DFT results

| compound | space group | case | method | remark | energy of formation [eV] |
|---|---|---|---|---|---|
| AsLa4S2Sn | No. 10 | neutral La vacancy (V_{La}) (next to 1 As, 3 S and 2 Sn), 32-atom cell, chemical potentials of the pure elements | PBEsol | - | 3.81 |
| Mg4N8Ta3Ti | No. 166 | neutral Mg vacancy (V_{Mg}) (site 1 of 2), 32-atom cell, chemical potentials of the pure elements | r2SCAN | - | 1.86 |
| Fe3CoPtNi3 | Fmmm | neutral Fe-on-Ni antisite (site 3 of 3), 32-atom cell, from the pure elements | PBEsol | - | 0.32 |
| Nb4TaW5 | No. 123 | neutral W vacancy (V_{W}) (site 2 of 3), 40-atom cell, chemical potentials of the pure elements | PBEsol | - | 3.22 |
| AsIn3Sb2 | No. 8 | neutral In-on-As antisite (In_{As}) (5-fold site), 24-atom cell, chemical potentials of the pure elements | r2SCAN | doubtful: it includes the strain energy of another functional's geometry | 0.30 |
| Sb2Se5Sn | No. 1 | neutral Sb vacancy (V_{Sb}) (site 1 of 2), 32-atom cell, chemical potentials of the pure elements | r2SCAN+rVV10 | - | 1.53 |
| Co2GeSi | No. 146 | neutral Ge vacancy (V_{Ge}) (site 2 of 2), 32-atom cell, chemical potentials of the pure elements | MACE-MPA-0+D3(BJ) (machine-learned potential) | - | 1.57 |
| Sc3IrGa5 | P31m | neutral Ga vacancy (12-fold site), 27-atom cell, from the pure elements | r2SCAN | - | 2.58 |
| CGeSi2 | No. 26 | neutral Si vacancy (V_{Si}) (site 4 of 4), 32-atom cell, chemical potentials of the pure elements | WC | doubtful: it includes the strain energy of another functional's geometry | 1.67 |
| Ge3PS4Y8 | No. 166 | neutral S-on-Ge antisite (S_{Ge}), 32-atom cell, chemical potentials of the pure elements | optPBE-vdW | doubtful: it includes the strain energy of another functional's geometry | -2.68 |
| TiMo2NbSe8 | Pmm2 | neutral Ti-on-Mo antisite (site 2 of 2), 24-atom cell, from the pure elements | HSE06 | doubtful: it includes the strain energy of another functional's geometry | -0.91 |
| AsCaMg2P | No. 156 | neutral native As interstitial (As_{i}), 30-atom cell, chemical potentials of the pure elements | r2SCAN | - | 3.06 |
| In2AlPAs2 | P1 | neutral In vacancy (site 4 of 4), 24-atom cell, from the pure elements | MACE-MPA-0 (machine-learned potential) | - | 2.73 |
| Al3B2InP6 | No. 1 | neutral P vacancy (V_{P}) (site 1 of 6), 24-atom cell, chemical potentials of the pure elements | PBEsol | - | 3.34 |
| Sc4CN | P2/m | neutral N vacancy, 24-atom cell, from the pure elements | HSE06 | doubtful: it includes the strain energy of another functional's geometry | 4.57 |
| AlGa5N3Sb3 | No. 8 | neutral interstitial O (O_{i}), 36-atom cell, chemical potentials of the pure elements | PBEsol | - | -2.69 |
| Ga4GeSe7 | No. 7 | neutral Se vacancy (V_{Se}) (site 6 of 7), 48-atom cell, chemical potentials of the pure elements | HSE06 | doubtful: it includes the strain energy of another functional's geometry | 2.01 |
| AgPt4 | No. 166 | neutral Pt vacancy (V_{Pt}) (next to 3 Ag and 9 Pt), 35-site supercell, μ_Ag at the Ag-rich limit | r2SCAN+SOC | doubtful: it includes the strain energy of another functional's geometry | 1.17 |
| GaIn5N6 | No. 3 | neutral interstitial H (H_{i}), 24-atom cell, chemical potentials of the pure elements | vdW-DF | doubtful: it includes the strain energy of another functional's geometry | 1.44 |
| Ba2Sr3Ga5Sn | P-6m2 | neutral Ga vacancy (3-fold site), 33-atom cell, from the pure elements | HSE06 | doubtful: it includes the strain energy of another functional's geometry | 1.35 |
| Al4Ga3N7 | No. 12 | neutral Ga vacancy (V_{Ga}) (site 2 of 2), 42-atom cell, chemical potentials of the pure elements | HSE06 | doubtful: it includes the strain energy of another functional's geometry | 6.36 |
| LiNaS4Ta2 | No. 164 | neutral Ta-on-Na antisite (Ta_{Na}), 72-atom cell, chemical potentials of the pure elements | HSE06 | doubtful: it includes the strain energy of another functional's geometry | 4.57 |
| perovskite H3LiNi | - | neutral interstitial B (B_{i}), 40-atom cell, chemical potentials of the pure elements | PET-OMat-S (machine-learned potential) | - | 2.69 |
| MoS6Te2W3 | No. 156 | neutral S vacancy (V_{S}) (site 4 of 6), 36-atom cell, chemical potentials of the pure elements | MACE-MPA-0+D3(BJ) (machine-learned potential) | - | 3.54 |